Computed values

isolated neutral Ca–Ta atom pair, lowest electronic state found, head-on collision, vs. center-of-mass energy by scalar-relativistic LDA (remark: not checked against measurements) => apsis of the collision at 300 eV 0.836 Å, apsis of the collision at 1000 eV 0.607 Å, apsis of the collision at 3000 eV 0.4326 Å
an isolated pair of neutral Ir and Hg atoms, lowest electronic state found, head-on collision, by centre-of-mass energy by scalar-relativistic ωB97M-V (remark: not checked against measurements; lacks spin-orbit coupling, which matters here) => apsis of the collision at 1 eV 2.205 Å, apsis of the collision at 3 eV 2.043 Å, apsis of the collision at 10 eV 1.817 Å, apsis of the collision at 30 eV 1.569 Å, apsis of the collision at 100 eV 1.285 Å
isolated neutral Ar–In atom pair, lowest electronic state found, head-on collision, vs. center-of-mass energy by scalar-relativistic ωB97M-V (remark: not checked against measurements) => apsis of the collision at 1000 eV 0.588 Å, apsis of the collision at 3000 eV 0.3972 Å
isolated neutral Ne–Kr atom pair, lowest electronic state found, head-on collision, vs. center-of-mass energy by scalar-relativistic CCSD(T) (remark: the same calculation in r2SCAN missed its lab check on noble gases' repulsion below 80 eV) => apsis of the collision at 1 eV 2.212 Å, apsis of the collision at 3 eV 1.916 Å, apsis of the collision at 10 eV 1.571 Å, apsis of the collision at 30 eV 1.220 Å, apsis of the collision at 100 eV 0.898 Å, apsis of the collision at 300 eV 0.676 Å
an isolated pair of neutral Tc and Ba atoms, lowest electronic state found, head-on collision, by centre-of-mass energy by scalar-relativistic ωB97M-V (remark: not checked against measurements) => apsis of the collision at 1 eV 1.966 Å, apsis of the collision at 3 eV 1.859 Å, apsis of the collision at 10 eV 1.683 Å, apsis of the collision at 30 eV 1.480 Å, apsis of the collision at 100 eV 1.221 Å, apsis of the collision at 300 eV 0.975 Å
isolated neutral Zr–Ba atom pair, lowest electronic state found, head-on collision, vs. center-of-mass energy by scalar-relativistic LDA (remark: not checked against measurements) => apsis of the collision at 1000 eV 0.707 Å, apsis of the collision at 3000 eV 0.506 Å
isolated neutral He–Si atom pair, lowest electronic state found, head-on collision, vs. center-of-mass energy by scalar-relativistic MP2 (remark: not checked against measurements) => apsis of the collision at 1000 eV 0.1648 Å, apsis of the collision at 3000 eV 0.0822 Å
isolated neutral Mo–In atom pair, lowest electronic state found, head-on collision, vs. center-of-mass energy by scalar-relativistic PBE0 (remark: not checked against measurements) => apsis of the collision at 1000 eV 0.699 Å, apsis of the collision at 3000 eV 0.4979 Å
isolated neutral Co–Ru atom pair, lowest electronic state found, head-on collision, vs. center-of-mass energy by scalar-relativistic MP2 (remark: not checked against measurements; far from CCSD(T), as second order isn't enough) => apsis of the collision at 30 eV 1.209 Å
isolated neutral Pd–Lu atom pair, lowest electronic state found, head-on collision, vs. center-of-mass energy by scalar-relativistic ωB97M-V (remark: not checked against measurements) => apsis of the collision at 1 eV 1.833 Å, apsis of the collision at 3 eV 1.753 Å, apsis of the collision at 10 eV 1.600 Å, apsis of the collision at 30 eV 1.405 Å, apsis of the collision at 100 eV 1.161 Å, apsis of the collision at 300 eV 0.939 Å
an isolated pair of neutral Ga and Hf atoms, lowest electronic state found, head-on collision, by centre-of-mass energy by scalar-relativistic LDA (remark: not checked against measurements; lacks spin-orbit coupling, which matters here) => apsis of the collision at 1 eV 1.910 Å, apsis of the collision at 3 eV 1.807 Å, apsis of the collision at 10 eV 1.604 Å, apsis of the collision at 30 eV 1.372 Å, apsis of the collision at 100 eV 1.107 Å
isolated neutral Ge–As atom pair, lowest electronic state found, head-on collision, vs. center-of-mass energy by scalar-relativistic LDA (remark: not checked against measurements) => apsis of the collision at 1 eV 1.642 Å, apsis of the collision at 3 eV 1.584 Å, apsis of the collision at 10 eV 1.452 Å, apsis of the collision at 30 eV 1.261 Å, apsis of the collision at 100 eV 1.012 Å, apsis of the collision at 300 eV 0.801 Å
isolated neutral Rh–Ir atom pair, lowest electronic state found, head-on collision, vs. center-of-mass energy by scalar-relativistic MP2 (remark: not checked against measurements; lacks spin-orbit coupling, which matters here; far from CCSD(T), as second order isn't enough) => apsis of the collision at 1 eV 1.732 Å, apsis of the collision at 3 eV 1.680 Å, apsis of the collision at 10 eV 1.564 Å
isolated neutral Zr–Os atom pair, lowest electronic state found, head-on collision, vs. center-of-mass energy by scalar-relativistic MP2 (remark: not checked against measurements) => apsis of the collision at 300 eV 0.941 Å
isolated neutral Sc–La atom pair, lowest electronic state found, head-on collision, vs. center-of-mass energy by scalar-relativistic MP2 (remark: not checked against measurements; less sure, as one determinant describes the pair poorly) => apsis of the collision at 30 eV 1.436 Å
isolated neutral H–Nb atom pair, lowest electronic state found, head-on collision, vs. center-of-mass energy by scalar-relativistic CCSD(T) (remark: not checked against measurements) => apsis of the collision at 1 eV 1.205 Å, apsis of the collision at 3 eV 1.120 Å, apsis of the collision at 10 eV 0.948 Å, apsis of the collision at 30 eV 0.742 Å, apsis of the collision at 100 eV 0.519 Å, apsis of the collision at 300 eV 0.3343 Å